* LaBS3 (space group #12): r²SCAN shifted to the HSE06 gap long-wavelength index of refraction 2.58, ε_∞ 6.64, refractive index at 589 nm 2.74, Δn(λ → ∞) 0.109, Δn at 589 nm 0.122, V_d 13
* V3Co4Ga (space group #123): r²SCAN imaginary part of the dielectric constant due to interband transitions at 0.5 eV 51, imaginary part of the dielectric constant due to interband transitions at 0.75 eV 26, imaginary part of the dielectric constant due to interband transitions at 1 eV 21, imaginary part of the dielectric constant due to interband transitions at 1.25 eV 23, imaginary part of the dielectric constant due to interband transitions at 1.5 eV 22, imaginary part of the dielectric constant due to interband transitions at 2 eV 36
* C4H16Cl4N2O2Pd (space group #14): r²SCAN+rVV10 electron effective mass m* 48.00 m0
* Sr2MnScSe5 (space group Cmc21): r²SCAN+rVV10 magnetization M 0.44 μB per atom